| Formula | Symmetry | System | Theory | Remark | E_vac − E_F [eV] |
|---|---|---|---|---|---|
| IrSr2 | - | thin (110)-oriented layer, approximately 8 Å thick | HSE06 | - | 2.79 |
| CrVTaC2 | R3m | (11-20)-oriented surface, slab thickness = 4.5 Å | r2SCAN | - | 3.84 |
| AlCuFeTi | F-43m | (110)-oriented surface, slab thickness = 8.3 Å | rMS-RPBEl | doubtful | 4.21 |
| Tc2P3 | C2/m | (100)-oriented surface, slab thickness = 20.4 Å | rVV10 | - | 5.25 |
| Pd2Sc2Ca | P4/mbm | (100)-oriented surface, slab thickness = 7.8 Å | HISS | - | 3.58 |
| MoWGe4 | P4/mmm | (110)-oriented surface, slab thickness = 4.7 Å | HSEsol | - | 4.73 |
| TaZr4C4 | I4/m | (100)-oriented surface, slab thickness = 3.6 Å | HISS | - | 2.97 |
| GaMg3 | Pm-3m | (111)-oriented surface, slab thickness = 5.0 Å | PBEsol | - | 3.96 |
| ScSb3Se4Te2 | - | Ge_Sb defect (site 3 of 3) in a sheet, substituted fraction x = 1/6 | r2SCAN | doubtful | 5.94 |
| WV3 | Fm-3m | (110)-oriented surface, slab thickness = 8.5 Å | LDA+SOC | - | 5.00 |
| MnCaSb2 | P4/nmm | (100)-oriented surface, slab thickness = 4.3 Å | mBEEF | not the ground state | 4.26 |
| AlTi | Pmma | (010)-oriented surface, slab thickness = 9.7 Å | r2SCAN+D3(BJ)-ATM | - | 4.05 |
| CoTa4Si | I422 | (100)-oriented surface, slab thickness = 9.2 Å | r2SCAN | - | 3.55 |
| VTiHfSe6 | Cm | 2D form, 2-layer-thick film | HSE06+D3(BJ) | - | 6.17 |
| NiTiSc | P-62m | (10-10)-oriented surface, slab thickness = 14.5 Å | r2SCAN | - | 3.46 |
| PbNiTh | F-43m | (110)-oriented surface, slab thickness = 7.0 Å | TM | - | 3.52 |
| HfTi3C2N2 | R3m | (11-20) surface, 6.1 Å film | HSE06 | - | 3.29 |
| Pd8SbSe2 | C2/m | (100)-oriented surface, slab thickness = 13.9 Å | HISS | - | 4.95 |
| PdNiTe | Pnma | (010) surface, 7.5 Å film | HSE06 | - | 4.94 |
| NiPt2Si4 | R-3m | (11-20)-oriented surface, slab thickness = 9.4 Å | rMS-RPBEl | - | 4.84 |
| Al2Cu4TiSc | I41/amd | (110)-oriented surface, slab thickness = 10.7 Å | LDA | - | 4.04 |
| LaPdZnGa2 | I-4m2 | (100) surface, 4.3 Å film | HSE12s | - | 3.83 |
| In3RhCa3Ge2 | - | thin (10-10)-oriented layer, approximately 13 Å thick, indexed in the unit cell of the ordered structure | HSE06 | - | 3.20 |
| ZnRh3La2 | P63/mmc | (10-10)-oriented surface, slab thickness = 4.8 Å | HSE06 | - | 2.44 |
| AlYMg | - | thin (10-10)-oriented layer, approximately 9 Å thick | HSE06 | - | 3.61 |
| Ca6Pd5Ag | Cmmm | (010) surface, 22.3 Å film | LDA | - | 2.49 |
| CuCo3Nb2 | Ama2 | (010)-oriented surface, slab thickness = 4.1 Å | HSE06 | - | 3.90 |
| Al5CuRu4 | P4/mmm | (110)-oriented surface, slab thickness = 8.5 Å | BEEF-vdW | - | 4.93 |
| InBi3Te4 | I4/mmm | (100) surface, 9.6 Å film | r2SCAN | - | 4.22 |
| Ti4IrAu | P4/mmm | (101) surface, 11.6 Å film | PBEsol | - | 3.34 |
| Sn3Au3K | Pmmn | (001)-oriented surface, slab thickness = 9.3 Å | HSE06 | - | 4.31 |
| HgTl2SiTe4 | I-42m | (001)-oriented surface, slab thickness = 14.0 Å | HISS | - | 5.54 |